Calculated properties

* GeSi₃ (space group P3m1), +0.8% uniaxial strain along [0001]: MACE-MPA-0 (machine-learned potential) lowest zone-center optical phonon frequency (negative if imaginary) 116.4 cm^-1
* MgZnSe2 (space group P3m1): LDA computed electronic band gap 1.70 eV
* tungsten molybdenum oxide WMo₃O₈ (space group P2/m): PBEsol V/N 10.9 A^3/atom
* cadmium zinc telluride CdZn₂Te₃ (space group P3m1), -1% uniaxial strain along [1-100]: PBE (remark: doubtful) static dielectric constant 12.4
* platinum diphosphide (space group Pa-3), on the lattice of PtAs2: MACE-MPA-0 (machine-learned potential) bulk modulus K 70 GPa
* B₂NP (space group R3m), -0.8% biaxial strain in the (0001) plane: LDA perpendicular strain ε⊥ along the (0001) normal 0.226 %
* Ga₄TeSeS₂ (space group Fmm2), -1% uniaxial strain along [001]: r2SCAN computed electronic band gap 0.24 eV
* CdVBiO6 (space group P-1): PBEsol computed electronic band gap 0.85 eV
* Pb₃Si₂C₃ (space group P3m1): PET-OMat-S (machine-learned potential) (remark: doubtful: it includes the strain energy of another functional's geometry) formation enthalpy 0.55 eV per atom
* Au3Bi3In2Sn (space group P3m1), +3% biaxial strain in the (0001) plane: PBE V/N 28.0 A^3/atom
* Ba2RuFeO6 (space group P-3m1): PBE+U magnetization M 0.20 μ_B/atom
* hafnium tin sulfide HfSnS₄, 2D sheet: MACE-MPA-0 (machine-learned potential) lowest zone-center optical phonon frequency (negative if imaginary) 55.65 cm^-1
* CoRhAl (space group Pmmm): r2SCAN computed electronic band gap 0.00 eV
* Sr₂B₂CrO₇ (space group P-42₁m): r2SCAN highest spin magnetic moment among all atomic sites 1.900 μB
* BiSbSe3, sheet, +2% biaxial strain in its plane: PET-OMat-S (machine-learned potential) strain energy per atom 5.407 meV/atom, mean in-plane 2D stress (positive = tensile) 1.415 N/m
* Pd2Ni5 (space group R-3m), spins ferromagnetic: LDA computed electronic band gap 0.00 eV